First-principles data

We ran rev-vdW-DF2 on Ac4SiGeI4 (P2/m) (+1.2% biaxial strain in the (001) plane) and found that its total energy per atom referenced to zero strain is 2.080 meV atom⁻¹ and its mean biaxial stress (tension positive) is 0.692 GPa.
When karelianite (vanadium(III) oxide) (-1% biaxial strain parallel to (11-20)) is calculated with MACE-MPA-0 (machine-learned potential), the total energy per atom referenced to zero strain is 1.557 meV atom⁻¹ and the mean biaxial stress (tension positive) is -2.349 GPa.
We ran HSE06 on niobium arsenide (I41md) (uniaxially strained by -1.5% along [110]) and found that its total energy per atom referenced to zero strain is 4.570 meV atom⁻¹ and its longitudinal stress in uniaxial tension (+) or compression (−) is -5.631 GPa.
When In3Mg2 (R-3m) (-1.5% biaxial strain parallel to (11-20)) is calculated with PBEsol (remark: doubtful), the total energy per atom referenced to zero strain is 2.966 meV atom⁻¹.
When A15 Cr3Ge (-4.5% biaxial strain parallel to (111)) is calculated with PBEsol, the total energy per atom referenced to zero strain is 79.58 meV atom⁻¹ and the mean biaxial stress (tension positive) is -25.05 GPa.
When Pt2PuSi2 (P4/nmm) (+0.5% biaxial strain parallel to (001)) is calculated with PET-OMat-S (machine-learned potential) (remark: not the ground state), the total energy per atom referenced to zero strain is 0.388 meV atom⁻¹ and the mean biaxial stress (tension positive) is 0.705 GPa.
We ran PBEsol on bismuth sodium titanate (R3) (+1.2% biaxial strain parallel to (0001)) and found that its total energy per atom referenced to zero strain is 3.135 meV atom⁻¹ and its mean biaxial stress (tension positive) is 3.802 GPa.
We ran PBEsol on STe5Zn6 (P3m1) (-3% biaxial strain parallel to (10-10)) and found that its total energy per atom referenced to zero strain is 15.27 meV atom⁻¹ and its mean biaxial stress (tension positive) is -3.043 GPa.
When Al3CoMn2 (P4/mmm) (+1.5% biaxial strain parallel to (001)) is calculated with PET-OMat-S (machine-learned potential), the total energy per atom referenced to zero strain is 3.705 meV atom⁻¹ and the mean biaxial stress (tension positive) is 2.784 GPa.
When Al4Hf2Y (I4/mmm) (ε_biax = +1.6% in the (001) plane, all other strains zero) is calculated with MACE-MPA-0 (machine-learned potential), the total energy per atom referenced to zero strain is 7.043 meV atom⁻¹ and the mean biaxial stress (tension positive) is 3.403 GPa.
When CuRh8 (I4/mmm) ([001], [100] shear strain component = +3%) is calculated with GFN1-xTB (tight binding), the total energy per atom referenced to zero strain is 2.002 meV atom⁻¹ and the τ_shear is 1.634 GPa.
When SSb3Y4 (Pmm2) (ε_biax = +1.5% in the (100) plane, all other strains zero) is calculated with MACE-MPA-0 (machine-learned potential), the total energy per atom referenced to zero strain is 5.280 meV atom⁻¹ and the mean biaxial stress (tension positive) is 1.890 GPa.
When a 2D sheet of zinc chloride (biaxial in-plane strain ε = +1.5%) is calculated with PBEsol, the total energy per atom referenced to zero strain is 1.716 meV atom⁻¹ and the avg. in-plane σ2D (tension > 0) is 0.884 N/m.
When Ba2InP2 (Cmc21) (+0.5% biaxial strain parallel to (001)) is calculated with r2SCAN, the total energy per atom referenced to zero strain is 0.254 meV atom⁻¹ and the mean biaxial stress (tension positive) is 0.293 GPa.
We ran MACE-MPA-0 (machine-learned potential) on CdPbSTe (R3m) (ε_biax = +3% in the (0001) plane, all other strains zero) and found that its total energy per atom referenced to zero strain is 14.02 meV atom⁻¹ and its mean biaxial stress (tension positive) is 2.194 GPa.
When Hf2Se8TiZr (P2) (+1.6% biaxial strain parallel to (100)) is calculated with r²SCAN+D3(BJ), the total energy per atom referenced to zero strain is 5.242 meV atom⁻¹ and the mean biaxial stress (tension positive) is 2.193 GPa.
We ran GFN1-xTB (tight binding) on O7PbTi3 (P21/m) (uniaxially strained by +3% along [010]) and found that its total energy per atom referenced to zero strain is 4.966 meV atom⁻¹ and its longitudinal stress in uniaxial tension (+) or compression (−) is 4.790 GPa.
When GaAl2PAs2 (Imm2) (-3% biaxial strain in the (100) plane, other dimensions held) is calculated with PBEsol, the total energy per atom referenced to zero strain is 24.73 meV atom⁻¹ and the mean biaxial stress (tension positive) is -6.280 GPa.
When Hf3Si4Ta4Ti (Amm2) (-2% biaxial strain parallel to (001)) is calculated with MACE-MPA-0 (machine-learned potential), the total energy per atom referenced to zero strain is 14.49 meV atom⁻¹ and the mean biaxial stress (tension positive) is -7.102 GPa.
When BeHgSe4Zn2 (R3m) (under uniaxial strain of +3% in the [0001] direction, other dimensions fixed) is calculated with PBEsol, the total energy per atom referenced to zero strain is 7.491 meV atom⁻¹ and the longitudinal stress in uniaxial tension (+) or compression (−) is 3.608 GPa.
We ran PET-OMat-S (machine-learned potential) on Cl2F12KRb (R-3) (+2% biaxial strain parallel to (11-20)) and found that its total energy per atom referenced to zero strain is 0.923 meV atom⁻¹ and its mean biaxial stress (tension positive) is 0.452 GPa.
We ran PET-MAD-S 1.6 (machine-learned potential) on O8P2RbTa (C2/m) (under uniaxial strain of +1.5% in the [001] direction, other dimensions fixed) and found that its total energy per atom referenced to zero strain is 0.355 meV atom⁻¹ and its longitudinal stress in uniaxial tension (+) or compression (−) is 0.468 GPa.
We ran r2SCAN on NaSe4Ti (P21/c) (+3% biaxial strain parallel to (010)) and found that its total energy per atom referenced to zero strain is 7.385 meV atom⁻¹ and its mean biaxial stress (tension positive) is 1.531 GPa.
When MgZn5S6 (C222) (-1% uniaxial strain along [001]) is calculated with PET-OMAD-S+D3(BJ) (machine-learned potential), the total energy per atom referenced to zero strain is 0.261 meV atom⁻¹ and the longitudinal stress in uniaxial tension (+) or compression (−) is -0.449 GPa.